α-cristobalite SiO2(101) with 4.9 single silanols per nm², reaction O-Ga(NMe2)2* + H2O → O-Ga(NMe2)(OH)* + HNMe2 (co-reactant's ligand exchange; following O-H* + Ga(NMe2)3 → O-Ga(NMe2)2* + HNMe2; the grafted Ga is bonded to one O and one OH of the surface), 1.63 nm² cell | r2SCAN+rVV10 | ZPVE correction to ΔE‡ referenced to the adsorbed reactants: -0.07 eV | zero-point energy correction to the transition-state energy relative to the separated reactants: 0.03 eV | zero-point energy correction to the adsorption energy before reaction: 0.11 eV | reaction zero-point energy change ΔZPE (infinitely separated reactants to infinitely separated products): 0.05 eV
bare (110)-oriented InAs substrate, etch step CH3Cl(g) → CH3 (on 1 As) + Cl (on 1 In) (CH3Cl breaking its C-Cl bond), periodic slab with a lateral area of 1.57 nm² | r2SCAN+rVV10 | barrier ZPE correction (referenced to the adsorbed initial state): -0.04 eV | ZPE correction to the transition-state energy relative to the separated reactants: -0.01 eV | ZPE correction to the reactant adsorption energy: 0.03 eV | ZPE correction to ΔE_rxn (product relative to separated reactants): 0.00 eV